Simulation summary

formula  system  functional  remark  core-level Ru 3d5/2 binding energy (from the Fermi level, calibrated to one measured line) [eV]  core-level Ru 3d5/2 binding-energy shift (relative to the substrate's own line) [eV]
Ru(0001) (clean surface)  surface Ru atom (bonded to 9 Ru, and to Hf of the adsorbate; 0.1 Å below the adsorbate-free surface's top heavy atom) beside intact adsorbed Hf(OEt)4, coverage 0.63 per nm²  RPBE ΔSCF on r2SCAN+rVV10 geometries  its lab check passed, but had no case like this  279.50  -0.50